Simulation summary

Q: What does PET-MAD-S 1.6 (machine-learned potential) give for the (101) tetragonal Ir4 Nb5 Rh1 surface [#123] (film 8.4 angstroms in thickness)?
A: The surface energy is 3.0 J/m2.

Q: What does PBEsol give for barium incorporated on the cesium sublattice (Ba_{Cs}) (site 2 of 3) in tetragonal Cs3 K1 S2 [#115] (1 of 12 replaced)?
A: The ΔE_sub is 0.1 eV.

Q: What does HSE06 give for Se substituting for Te in Co2PtTe4 [I41/amd] (1 in 16)?
A: The DOS near E_F (about ±0.4 eV) is 0.307 states/eV per atom.

Task: estimate the TM result for magnesium incorporated on the chromium sublattice (Mg_{Cr}) in rhombohedral Cr1 K1 S2 [#160] (1 of 7 replaced).
Answer: net spin magnetisation per cell 17 μB and maximum atom-resolved spin moment 2.891 μB

Q: What does PBEsol give for phosphorus incorporated on the tellurium sublattice (P_{Te}) (next to 2 Cu) in monoclinic Cu1 Te2 Y1 [#10] (1 of 16 replaced) (remark: doubtful: it includes the strain energy of another functional's geometry)?
A: The ΔE_sub is 0.4 eV.

Task: estimate the M08-SO result for iridium incorporated on the silicon sublattice (Ir_{Si}) (site 1 of 2) in keatite (SiO2) (1 of 12 replaced) (remark: doubtful: the run may have ended in a false, metastable or unconverged electronic or spin state).
Answer: computed widest band gap in the vicinity of the Fermi level 5.619 eV, computed energy gap between occupied and unoccupied states 5.619 eV, net spin magnetisation per cell 1 μB and maximum atom-resolved spin moment 0.677 μB
As measured, undoped SiO2 (phase not stated) has a band gap of 9.0 eV (300 K).

Q: What does r²SCAN+D3(BJ)-ATM give for rhombohedral Mg1 Rh4 Zr3 [#166]?
A: The DOS near E_F (about ±0.2 eV) is 0.775 states/eV per atom.

Q: What does SevenNet-l3i5 (machine-learned potential) give for a neutral missing silver atom (V_{Ag}) (site 1 of 2) in orthorhombic Ag2 Ca1 Se4 Te1 [#74] (relative to the pure elements, supercell of 32 atoms)?
A: The formation energy E_f is 0.5 eV.